Computed values

Q: What does HISS give for Si on Hf's site near the interface of monoclinic HfO2(001) on amorphous SiO2 (5.8 Å into the monoclinic HfO2 from interface 1, at a site bonded to 7 O) (remark: one site in one model; the same calculation in HSE06 missed its lab check)?
A: The effective correlation energy U for defect charge q = -1 is 0.21 eV.

Task: estimate the HSE06 result for As_Ga near the HfO2/GaAs(110) interface (1.1 Å into the GaAs from interface 2, the lower (110) face of GaAs against HfO2, at a site bonded to 3 As + 1 O) (remark: one site in one model; this method missed its lab check).
Answer: effective correlation energy U for defect charge q = +1 -0.37 eV

Task: estimate the TASK result for an O vacancy near the interface of amorphous SiO2 on monolayer MoS2 (6.5 Å into the amorphous SiO2 from interface 2, at a site bonded to 2 Si) (remark: one site in one model; a nearby site is lower; a lower state of another sort isn't counted; includes a wider rearrangement of the stack; not converged with the cell's size; the same calculation in HSE06 missed its lab check).
Answer: effective correlation energy U for defect charge q = +1 -2.17 eV

Task: estimate the HSE06 result for H_i close to the Si(001)–HfO2 boundary (0.2 Å into the Si from interface 1, the upper (001) face of Si against HfO2, bonded to 1 O at charge +1, bonded to 2 Hf at charge -1) (remark: one site in one model; its rebonding leaves an atom further out short of a bond; its depth differs with its charge; this method missed its lab check).
Answer: effective correlation energy U for defect charge q = 0 -2.54 eV

Task: estimate the HSE06 result for missing N atom near the interface of an Al2O3 film on Al0.25Ga0.75N(0001) (6.1 Å into the Al0.25Ga0.75N from interface 2, the N face, (000-1), of Al0.25Ga0.75N against Al2O3, at a site bonded to 4 Ga) (remark: one site in one model; not converged with the cell's size; this method missed its lab check).
Answer: effective correlation energy U for defect charge q = +2 -0.02 eV

Q: What does HISS give for gallium on the arsenic site near the interface of Al2O3 on cation-terminated In0.5Ga0.5As(001) (7.9 Å into the In0.5Ga0.5As from interface 2, the lower cation-terminated (001) face of In0.5Ga0.5As against Al2O3, at a site bonded to 2 Ga + 2 In) (remark: one site in one model; not converged with the cell's size; the same calculation in HSE06 missed its lab check)?
A: The effective correlation energy U for defect charge q = +1 is 0.35 eV.

Q: What does TASK give for interstitial H near the interface of amorphous HfO2 on amorphous In2O3 (0.6 Å into the amorphous In2O3 from interface 1, bonded to 1 O at charge +1, bonded to 2 Hf + 1 In at charge -1) (remark: one site in one model; its depth differs with its charge; the same calculation in HSE06 missed its lab check)?
A: The effective correlation energy U for defect charge q = 0 is -4.24 eV.

Task: estimate the TASK result for substitutional N_O near the interface of SiO2 on a Si3N4 substrate (5.2 Å into the amorphous SiO2 from interface 2, at a site bonded to 2 Si) (remark: one site in one model; not converged with the cell's size; the same calculation in HSE06 missed its lab check).
Answer: effective correlation energy U for defect charge q = 0 1.98 eV

Task: estimate the HISS result for missing O atom near the interface of a HfO2 film on GaN(0001) (4.7 Å into the amorphous HfO2 from interface 2, the N face, (000-1), of GaN against HfO2, at a site bonded to 3 Hf) (remark: one site in one model; not converged with the cell's size; a lower structure may be missing; the same calculation in HSE06 missed its lab check).
Answer: effective correlation energy U for defect charge q = +1 -0.41 eV

Task: estimate the HISS result for hydrogen interstitial near the interface between orthorhombic Hf0.5Zr0.5O2(100) and amorphous Al2O3 (0.9 Å into the orthorhombic Hf0.5Zr0.5O2 from interface 2, bonded to 1 O at charge +1, bonded to 1 Al + 1 Hf + 1 Zr at charge -1) (remark: one site in one model; the H stays a proton, with its electrons on the stack's own atoms; the same calculation in HSE06 missed its lab check).
Answer: effective correlation energy U for defect charge q = 0 -2.64 eV

Task: estimate the HISS result for an O interstitial near the Al2O3/GaN(0001) interface (3.8 Å into the amorphous Al2O3 from interface 1, the Ga face, (0001), of GaN against Al2O3, bonded to 2 Al + 1 O at charge 0, bonded to 3 Al at charge -2) (remark: one site in one model; the same calculation in HSE06 missed its lab check).
Answer: effective correlation energy U for defect charge q = -1 -0.68 eV

Task: estimate the TASK result for a Si vacancy near the interface of SiO2 on 4H-SiC(11-20) (5.3 Å into the 4H-SiC from interface 1, at a site bonded to 4 C) (remark: one site in one model; the defect moves or rebonds away from this site; the same calculation in HSE06 missed its lab check).
Answer: effective correlation energy U for defect charge q = +1 0.77 eV, effective correlation energy U for defect charge q = 0 -0.92 eV and effective correlation energy U for defect charge q = -1 1.05 eV